DFT results

## Lu2Pd2Cd (P4/mbm)
PET-OMat-S (machine-learned potential) results
E_f: -0.82 eV/atom

## rock salt SrSe
SevenNet-l3i5+D3(BJ) (machine-learned potential) results
E_f: -2.12 eV/atom
experimental value: formation enthalpy -385.8 kJ/mol, or -1.999 eV/atom (298 K)